Calculated properties

When CNTaV (R-3m) is calculated with r²SCAN, the volume is 10 A^3/atom.

When Co2Si (Fm-3m) is calculated with r2SCAN+SOC, the net spin moment is 0.3 μ_B/atom.

When Co3CuAl4 (P2/m) (+1.2% uniaxial strain along [001]) is calculated with r²SCAN, the unit-cell parameter a is 4.065 Å, the lattice parameter b is 2.787 Å, the c lattice constant is 8.517 Å, the volumetric mass density is 6.059 g/cc, the average nearest-neighbor distance ⟨d_NN⟩ is 2.441 Å and the shortest center-to-vertex distance in the Co coordination polyhedron is 2.406 Å.

When GeO6Sc2Zn (P4/mmm) (on the lattice of ZnIn2GeO6) is calculated with r²SCAN, the average nearest-neighbor distance ⟨d_NN⟩ is 1.989 Å and the Sc-site bond length averaged over the 12 nearest neighbours is 2.694 Å.

We ran GGA-PBEsol on Al4CoFeIr4Ni2Zr4 (I-42m) (+1.5% biaxial strain in the (001) plane) and found that its (001) out-of-plane strain is -2.200 %.

We ran GGA-PBEsol on B6Pu (P4/mmm) and found that its Debye temperature from elastic wave velocities is 567.8 K.

When Ge2W (P6222) is calculated with r²SCAN, the volumetric mass density is 12.09 g/cc, the average nearest-neighbor distance ⟨d_NN⟩ is 2.649 Å, the unit-cell parameter a is 4.809 Å, the c lattice constant is 6.772 Å and the W-site bond length averaged over the 10 nearest neighbours is 2.726 Å. When Ge2W (MoSi2 type, I4/mmm) is measured, the density is 12.1 g/cm³ (X-ray density, Ge-rich limit of homogeneity range, X-ray powder diffraction).

When Al2Te3 (I41md) is calculated with r²SCAN, the electron band mass is 0.40 mₑ.

We ran r²SCAN on Na4LiI5 (R-3m) (+2% biaxial strain in the (11-20) plane, other dimensions held) and found that its direction-averaged hole mass m_h (harmonic mean) is 0.920 mₑ, its energy relative to the unstrained structure is 3.155 meV atom⁻¹ and its average of the two in-plane principal stresses (tension taken as positive) is 0.747 GPa.

When Ga4La2MnNi3 (P-4m2) is calculated with GGA-PBEsol, the N(E) within ~0.2 eV of E_F is 0.781 states/eV per atom, the degree of spin polarisation around E_F is 5.29 %, the Voigt–Reuss–Hill shear modulus is 27.50 GPa, the Young's modulus E in the Hill approximation is 75.61 GPa, the C11 is 143.3 GPa and the C12 is 64.99 GPa.

We ran r²SCAN on ScCoC2 (P4/nmm) and found that its N(E) within ~0.2 eV of E_F is 0.137 states/eV per atom.

We ran DD-RSH-CAM on NbO5V (P4/nmm) and found that its theoretical band gap is 4.2 eV.

We ran r2SCAN+rVV10 on Co5Ni (Cmmm) (-0.8% uniaxial strain along [100]) and found that its N(E) within ~0.2 eV of E_F is 0.862 states/eV per atom, its degree of spin polarisation around E_F is -69.30 %, its largest local spin magnetic moment μ_spin is 1.964 Bohr magnetons, its energy relative to the unstrained structure is 0.184 meV atom⁻¹ and its stress along the uniaxial loading direction (positive for tension) is -1.016 GPa.

We ran HSE06+BSE on AlH6Lu (R-3m) (at 2 GPa) and found that its refractive index at 589 nm including excitonic effects is 2.773.

We ran PBEsol+U on NaO8S2Sc (C2/m) and found that its theoretical lowest direct band-gap energy E_dir is 4.086 eV.

We ran SevenNet-0 (machine-learned potential) on CaMnPd (Imma) (remark: not the ground state; without LO-TO splitting) and found that its ω_max(Γ) is 280 cm⁻¹.

We ran r²SCAN on Nb9Ir (C2/m) and found that its theoretical band gap is 0.0 eV.

We ran mBEEF on CuZnHgBSe4 (I-4) and found that its electron band mass is 0.10 mₑ.

We ran PET-OMAD-S (machine-learned potential) on Nb3Ru (Pm-3n) (+0.5% uniaxial strain along [111]) and found that its energy relative to the unstrained structure is 0.213 meV atom⁻¹ and its stress along the uniaxial loading direction (positive for tension) is 0.810 GPa.

We ran HSE on Ga2S5Sb2Se (C2) (remark: doubtful) and found that its direction-averaged hole mass m_h (harmonic mean) is 0.920 mₑ.

When B1 NY (+1.6% biaxial strain in the (110) plane, other dimensions held) is calculated with r²SCAN, the theoretical band gap is 0.6 eV. As measured, unstrained NY (Fm-3m) has a band gap of 1.5 eV.

We ran rSCAN on Ag2BaPbSi (I4mm) and found that its N(E) within ~0.2 eV of E_F is 0.367 states/eV per atom.

We ran SevenNet-0 (machine-learned potential) on GaInZr4 (C2/m) (remark: doubtful: it relaxed to a cell whose proportions differ from the given one's by over 8%; without LO-TO splitting) and found that its ω_max(Γ) is 166 cm⁻¹.

We ran EAM (force field) on Al4Co10NiPt (Imm2) (-1.5% uniaxial strain along [100]) and found that its energy relative to the unstrained structure is 0.895 meV atom⁻¹ and its stress along the uniaxial loading direction (positive for tension) is -1.557 GPa.

When AlMgNbRu (F-43m) is calculated with GGA-PBEsol, the lowest q = 0 optical phonon frequency ν_opt (minus sign if imaginary) is 187.8 cm⁻¹ and the extraordinary minus ordinary refractive index is 0.000.

We ran PET-OMat-S (machine-learned potential) on FO2Pd (C2221) and found that its compression modulus is 40 GPa.

When CoGeHf (Pnma) (-2.4% biaxial strain in the (001) plane) is calculated with r²SCAN (remark: doubtful), the energy relative to the unstrained structure is 15.85 meV atom⁻¹.

We ran PBEsol+SOC on Mn5Rh (P4/mmm) and found that its net spin moment is 3.1 μ_B/atom.

When Li2O4U (Cmmm) is calculated with r2SCAN+D4, the direction-averaged optical dielectric constant is 3.618 and the n_∞ (orientational average) is 1.902.

We ran GGA-PBEsol on CoMo2Ni (P4/mmm) (on the lattice of Mo2RhCo) and found that its C13 is 140.4 GPa, its C33 is 293.1 GPa, its C44 is 137.4 GPa, its largest local spin magnetic moment μ_spin is 0.517 Bohr magnetons and its Poisson's ratio (Voigt–Reuss–Hill average) is 0.290.

We ran LDA on Au2MoO4 (Fd-3m) (remark: doubtful: it includes the strain energy of another functional's geometry) and found that its enthalpy of formation is -0.9 eV atom⁻¹.

When C12H4N2Se2 (P-1) is calculated with rVV10, the electron band mass is 1.61 mₑ.